## the reaction Pt(MeCp)(CH3)3(g) + 13 O2(g) → Pt(s) + 9 CO2(g) + 8 H2O(g)
r2SCAN+rVV10//rev-vdW-DF2 results
remark: this method missed its lab check, putting depositions too far uphill
electronic reaction energy: -54.46 eV
reaction free energy with each gas at 1 bar (200 °C): -55.62 eV
reaction free energy with each gas at 1 bar (300 °C): -55.94 eV
reaction free energy with each gas at 1 bar (400 °C): -56.26 eV

## the reaction WOCl4(g) + 1/2 (CH3)2NNH2(g) → W(s) + CO(g) + 1/2 N2(g) + 4 HCl(g)
RPBE//rev-vdW-DF2 results
remark: this method missed its lab check, putting depositions too far uphill
electronic reaction energy: 2.79 eV
reaction free energy with each gas at 1 bar (200 °C): -0.36 eV
reaction free energy with each gas at 1 bar (300 °C): -0.92 eV
reaction free energy with each gas at 1 bar (400 °C): -1.48 eV

## balanced reaction 5 Ti(C6H6)2 + 3 Si2H6 → Ti5Si3 + 10 C6H6 + 3 H2 + 3 SiH4 (solid Ti5Si3, all other species gaseous)
optB88-vdW//rev-vdW-DF2 results
remark: this method missed its lab check, putting depositions too far uphill
electronic reaction energy: -6.47 eV
reaction free energy with each gas at 1 bar (200 °C): -11.11 eV
reaction free energy with each gas at 1 bar (300 °C): -12.06 eV
reaction free energy with each gas at 1 bar (400 °C): -12.99 eV

## reaction Co(acac)2(g) + Si2H6(g) → CoSi2(s) + 2 CH3CCH(g) + 2 HCHO(g) + 2 CO(g) + 4 H2(g), acac: acetylacetonate
optB88-vdW//rev-vdW-DF2 results
remark: this method missed its lab check, putting depositions too far uphill
electronic reaction energy: 6.77 eV
reaction free energy with each gas at 1 bar (200 °C): 0.45 eV
reaction free energy with each gas at 1 bar (300 °C): -0.69 eV
reaction free energy with each gas at 1 bar (400 °C): -1.83 eV

## the reaction Rh(EtCp)(chd)(g) + 7 NH3(g) → Rh(s) + C6H6(g) + 7 HCN(g) + 25/2 H2(g), chd: 1,3-cyclohexadiene
optB88-vdW//rev-vdW-DF2 results
remark: this method missed its lab check, putting depositions too far uphill
electronic reaction energy: 14.24 eV
reaction free energy with each gas at 1 bar (200 °C): 3.31 eV
reaction free energy with each gas at 1 bar (300 °C): 1.64 eV
reaction free energy with each gas at 1 bar (400 °C): -0.07 eV

## reaction 5 MoCl5(g) + 37/4 SiH2Cl2(g) → Mo5Si3(s) + 25/4 SiCl4(g) + 37/2 HCl(g)
r2SCAN+rVV10//rev-vdW-DF2 results
remark: this method missed its lab check, putting depositions too far uphill
electronic reaction energy: -5.35 eV
reaction free energy with each gas at 1 bar (200 °C): -10.79 eV
reaction free energy with each gas at 1 bar (300 °C): -11.86 eV
reaction free energy with each gas at 1 bar (400 °C): -12.92 eV

## the reaction 2 MoCl4(g) + 8/3 (CH3)3CNH2(g) → Mo2N(s) + 8/3 CH3C(CH2)CH3(g) + 5/6 N2(g) + 8 HCl(g)
r2SCAN+rVV10//rev-vdW-DF2 results
remark: this method missed its lab check, putting depositions too far uphill
electronic reaction energy: 5.26 eV
reaction free energy with each gas at 1 bar (200 °C): -0.13 eV
reaction free energy with each gas at 1 bar (300 °C): -1.04 eV
reaction free energy with each gas at 1 bar (400 °C): -1.95 eV

## reaction Cu(acac)2(g) + 1/2 (CH3)2NNH2(g) → Cu(s) + 4/3 Hacac(g) + 2/3 CH3CCH(g) + 2/3 CH2CO(g) + 1/2 CH2NH(g) + 1/2 HCN(g) + 2/3 H2O(g), Hacac: acetylacetone (enol), acac: acetylacetonate
optB88-vdW//rev-vdW-DF2 results
remark: this method missed its lab check, putting depositions too far uphill
electronic reaction energy: 2.18 eV
reaction free energy with each gas at 1 bar (200 °C): -0.35 eV
reaction free energy with each gas at 1 bar (300 °C): -0.82 eV
reaction free energy with each gas at 1 bar (400 °C): -1.29 eV

## reaction MoO2(acac)2(g) + H2(g) → Mo(s) + 6 CO(g) + 4 CH4(g), acac: acetylacetonate
rev-vdW-DF2 results
remark: this method missed its lab check, putting depositions too far uphill
electronic reaction energy: 6.24 eV
reaction free energy with each gas at 1 bar (200 °C): -0.14 eV
reaction free energy with each gas at 1 bar (300 °C): -1.36 eV
reaction free energy with each gas at 1 bar (400 °C): -2.56 eV

## net reaction TiF4(g) + 3Si2H6(g) = TiSi2(s) + SiF4(g) + 3H2(g) + 3SiH4(g)
rev-vdW-DF2 results
remark: this method missed its lab check, putting depositions too far uphill
electronic reaction energy: -1.86 eV
reaction free energy with each gas at 1 bar (200 °C): -3.13 eV
reaction free energy with each gas at 1 bar (300 °C): -3.37 eV
reaction free energy with each gas at 1 bar (400 °C): -3.60 eV

## reaction Zn(C2H5)2(g) + 1/2 [NiCl2]2(g) → Ni(s) + ZnCl2(g) + C2H4(g) + C2H6(g)
r2SCAN+rVV10//rev-vdW-DF2 results
remark: this method missed its lab check, putting depositions too far uphill
electronic reaction energy: -2.05 eV
reaction free energy with each gas at 1 bar (200 °C): -2.81 eV
reaction free energy with each gas at 1 bar (300 °C): -2.96 eV
reaction free energy with each gas at 1 bar (400 °C): -3.10 eV

## reaction Zr(N(CH3)2)3Cp(g) + 2 [Al(N(CH3)2)3]2(g) → ZrAl3(s) + AlCp(g) + 15 CH3NCH2(g) + 15/2 H2(g)
r2SCAN+rVV10//rev-vdW-DF2 results
remark: this method missed its lab check, putting depositions too far uphill
electronic reaction energy: 28.87 eV
reaction free energy with each gas at 1 bar (200 °C): 10.99 eV
reaction free energy with each gas at 1 bar (300 °C): 7.85 eV
reaction free energy with each gas at 1 bar (400 °C): 4.70 eV

## the reaction 3 Al(CH3CH(CH2)CH3)3(g) + Cu(acac)2(g) → CuAl(s) + 2 Al(CH3CH(CH2)CH3)2(acac)(g) + 5 CH3C(CH2)CH3(g) + 5/2 H2(g), acac: acetylacetonate
optB88-vdW//rev-vdW-DF2 results
remark: this method missed its lab check, putting depositions too far uphill
electronic reaction energy: -2.10 eV
reaction free energy with each gas at 1 bar (200 °C): -6.41 eV
reaction free energy with each gas at 1 bar (300 °C): -7.17 eV
reaction free energy with each gas at 1 bar (400 °C): -7.94 eV

## reaction TiF4(g) + N2H4(g) → TiN(s) + 1/2 N2(g) + 4 HF(g)
rev-vdW-DF2 results
remark: this method missed its lab check, putting depositions too far uphill
electronic reaction energy: 1.67 eV
reaction free energy with each gas at 1 bar (200 °C): -0.02 eV
reaction free energy with each gas at 1 bar (300 °C): -0.32 eV
reaction free energy with each gas at 1 bar (400 °C): -0.64 eV

## reaction MoF5(g) + 13 SiHCl3(g) → MoSi2(s) + 27/4 SiCl4(g) + 4 SiCl3F(g) + 1/4 SiF4(g) + 13/2 H2(g)
optB88-vdW//rev-vdW-DF2 results
remark: this method missed its lab check, putting depositions too far uphill
electronic reaction energy: -6.28 eV
reaction free energy with each gas at 1 bar (200 °C): -7.27 eV
reaction free energy with each gas at 1 bar (300 °C): -7.42 eV
reaction free energy with each gas at 1 bar (400 °C): -7.59 eV

## the reaction 1/2 [ScBr3]2(g) + 5/4 Si2H6(g) → ScSi(s) + 3/2 SiBr2(g) + 15/4 H2(g)
r2SCAN+rVV10//rev-vdW-DF2 results
remark: this method missed its lab check, putting depositions too far uphill
electronic reaction energy: 3.63 eV
reaction free energy with each gas at 1 bar (200 °C): 1.50 eV
reaction free energy with each gas at 1 bar (300 °C): 1.11 eV
reaction free energy with each gas at 1 bar (400 °C): 0.71 eV

## reaction Ni(CO)4(g) → Ni(s) + 2 C(s) + 2 CO2(g)
optB88-vdW//rev-vdW-DF2 results
remark: this method missed its lab check, putting depositions too far uphill
electronic reaction energy: -2.10 eV
reaction free energy with each gas at 1 bar (200 °C): -2.24 eV
reaction free energy with each gas at 1 bar (300 °C): -2.28 eV
reaction free energy with each gas at 1 bar (400 °C): -2.31 eV

## reaction Ni(tmeda)Cl2(g) + 6 [AlH(CH3)2]2(g) → NiAl3(s) + 7 Al(CH3)3(g) + 2 Al(CH3)2Cl(g) + CH3N(CH3)CH2CH2NCH2(g) + 13/2 H2(g), tmeda: tetramethylethylenediamine
RPBE//rev-vdW-DF2 results
remark: this method missed its lab check, putting depositions too far uphill
electronic reaction energy: 0.39 eV
reaction free energy with each gas at 1 bar (200 °C): -7.25 eV
reaction free energy with each gas at 1 bar (300 °C): -8.68 eV
reaction free energy with each gas at 1 bar (400 °C): -10.11 eV

## the reaction HfBr4(g) + SiCl4(g) + 4 H2(g) → HfSi(s) + 4 HBr(g) + 4 HCl(g)
r2SCAN+rVV10//rev-vdW-DF2 results
remark: this method missed its lab check, putting depositions too far uphill
electronic reaction energy: 7.24 eV
reaction free energy with each gas at 1 bar (200 °C): 5.74 eV
reaction free energy with each gas at 1 bar (300 °C): 5.43 eV
reaction free energy with each gas at 1 bar (400 °C): 5.14 eV

## reaction Ir(hfac)(CO)2(g) + 1/2 BH3(g) → Ir(s) + 1/2 BH2OC(CF3)(CHC(CF3)(O))(g) + 1/2 Hhfac(g) + 2 CO(g), Hhfac: hexafluoroacetylacetone (enol), hfac: hexafluoroacetylacetonate
r2SCAN+rVV10//rev-vdW-DF2 results
remark: this method missed its lab check, putting depositions too far uphill
electronic reaction energy: 0.39 eV
reaction free energy with each gas at 1 bar (200 °C): -0.74 eV
reaction free energy with each gas at 1 bar (300 °C): -0.96 eV
reaction free energy with each gas at 1 bar (400 °C): -1.18 eV

## the reaction 3 HfCpCl3(g) + 21/4 N2H4(g) → Hf3N4(s) + 3 CpH(g) + 3/2 H2(g) + 9/4 N2(g) + 9 HCl(g) + 2 NH3(g)
RPBE//rev-vdW-DF2 results
remark: this method missed its lab check, putting depositions too far uphill
electronic reaction energy: 2.88 eV
reaction free energy with each gas at 1 bar (200 °C): -4.55 eV
reaction free energy with each gas at 1 bar (300 °C): -5.72 eV
reaction free energy with each gas at 1 bar (400 °C): -6.91 eV

## reaction Ru(dmbd)(CO)3(g) + 5 O3(g) → Ru(s) + 9 CO2(g) + 5 H2(g), dmbd: 2,3-dimethylbutadiene
rev-vdW-DF2 results
remark: this method missed its lab check, putting depositions too far uphill
electronic reaction energy: -36.30 eV
reaction free energy with each gas at 1 bar (200 °C): -41.54 eV
reaction free energy with each gas at 1 bar (300 °C): -42.49 eV
reaction free energy with each gas at 1 bar (400 °C): -43.44 eV

## deposition reaction Ti(C6H6)2 + 18 H2 → Ti + 12 CH4 (solid Ti, all other species gaseous)
rev-vdW-DF2 results
remark: this method missed its lab check, putting depositions too far uphill
electronic reaction energy: -12.61 eV
reaction free energy with each gas at 1 bar (200 °C): -6.59 eV
reaction free energy with each gas at 1 bar (300 °C): -5.91 eV
reaction free energy with each gas at 1 bar (400 °C): -5.17 eV

## reaction 8 Ti(CH3)Cl3(g) + SiCl4(g) + 4 H2(g) → TiSi(s) + 7 TiCl4(g) + 8 CH4(g)
RPBE//rev-vdW-DF2 results
remark: this method missed its lab check, putting depositions too far uphill
electronic reaction energy: -8.84 eV
reaction free energy with each gas at 1 bar (200 °C): -8.36 eV
reaction free energy with each gas at 1 bar (300 °C): -8.41 eV
reaction free energy with each gas at 1 bar (400 °C): -8.44 eV

## the reaction 19 Mo2N(s) + Mo(N(CH3)2)4(g) → 8 Mo2C(s) + 23 MoN(s) + 12 H2(g)
optB88-vdW//rev-vdW-DF2 results
remark: this method missed its lab check, putting depositions too far uphill
electronic reaction energy: -6.58 eV
reaction free energy with each gas at 1 bar (200 °C): -13.94 eV
reaction free energy with each gas at 1 bar (300 °C): -14.92 eV
reaction free energy with each gas at 1 bar (400 °C): -15.91 eV